PBEsol+DMFT at 600 K, paramagnetic gives Ca3Cu2O4Br2 (I4/mmm) (double counting: following, kelvin: 600) a long-lived local magnetic moment (DMFT) of 0.8 μB and a max. local √⟨m_z²⟩ (DMFT) of 0.91 μB.
PBEsol+DMFT at 600 K, paramagnetic gives T′-La2CuO4 (I4/mmm) (double counting: following, kelvin: 600) a long-lived local magnetic moment (DMFT) of 0.2 μB and a max. local √⟨m_z²⟩ (DMFT) of 0.73 μB.